a single N₂ molecule on freestanding graphene with a pore formed by removing one six-carbon ring and substituting O for the 6 edge atoms was studied in transition-state theory on r2SCAN+rVV10 (remark: not checked against measurements; rough, by a factor of ten or more; no tunnelling), where its log₁₀ of the per-pore translocation rate in s⁻¹ from gas at 25 °C and 1 bar equals 3.3, its log10(A/s⁻¹) for barrier crossing through the sheet, per pore, from the gas at 1 bar and 25 °C equals 4.6, its log₁₀ of the per-pore translocation rate in s⁻¹ from gas at 400 °C and 1 bar equals 4.6 and its log10(A/s⁻¹) for barrier crossing through the sheet, per pore, from the gas at 1 bar and 400 °C equals 5.2.
Within transition-state theory on RPBE-D3(0) on r2SCAN+rVV10 geometries, one NO molecule on free-standing monolayer h-BN with a four-atom hole (one N and its three neighbours) whose 6 rim atoms are replaced by O (remark: not checked against measurements; a lower site may be missing; rough, by a factor of ten or more; no tunnelling) is found to have a log₁₀ of the per-pore translocation rate in s⁻¹ from gas at 25 °C and 1 bar of -9.8 and a log₁₀ of the per-pore translocation rate in s⁻¹ from gas at 400 °C and 1 bar of -1.7.